Calculated properties

At the r2SCAN meta-GGA level, an O atom (bonded to 2 Ga; to 1 In and 2 Ga without the defect; 3.57 Å from the defect) at an O vacancy holding one H (charge -1; as H on metal; the missing O was bonded to 2 In and 1 Ga; nearest metals Ga at 1.9 Å, In at 2.0 Å, In at 2.2 Å, Zn at 3.3 Å and Zn at 3.4 Å) in a-InGaZnO4 at a low density of 4.75 g/cm³ (remark: such values missed their lab check; a learned potential made the glass; the structure isn't a minimum in HSE06; metals trap two of the electrons, and in HSE06 such forms are almost never as stable as charge +1) shows a ¹⁷O quadrupolar coupling constant C_Q of -4.58 MHz and an electric field gradient asymmetry parameter of 0.72.